Simulation summary

Within PET-OMAD-S (machine-learned potential), ordered Sn₀.₂Ge₀.₈Se₀.₂Te₀.₈ (Cm) is found to have a B_0 of 38 GPa. Within PET-OMat-S (machine-learned potential), HfTi4C2N3 (Imm2) is found to have a B_0 of 254 GPa. ordered Ge₁.₅Si₁.₅N₄ (C2) was studied in LDA, where its B_0 equals 239 GPa. Within PET-OMat-S (machine-learned potential), InGaAlN₃ (P3m1) is found to have a B_0 of 151 GPa.